Simulation summary

compound & space group & case & method & remark & result \\
\hline
(010) orthorhombic ordered Hf$_{0.5}$Zr$_{0.5}$Si surface & Pmc2$_1$, no. 26 & d$_{slab}$ = 15.7 Å & DFT-r2SCAN & doubtful: it includes the strain energy of another functional's geometry & surface energy 2.40 J/m^2 \\
hexagonal NbWSe$_4$ & P$\bar{6}$m2, no. 187 & Mo$_{\mathrm{W}}$, 1 out of 4 & DFT (LDA) & - & mean density of states in a window of roughly ±0.4 eV centred on E$_F$ 0.398 states/eV per atom \\
(11$\bar{2}$0) hexagonal CoCu surface & P$\bar{6}$m2, no. 187 & d$_{slab}$ = 4.9 Å & DFT (LDA) & - & magnetic moment per atom 0.78 μB per atom \\
orthorhombic ordered Ge$_{0.5}$Si$_{0.5}$O$_2$ & Cmmm, no. 65 & - & HSE06@PBE & - & theoretical band gap 4.63 eV \\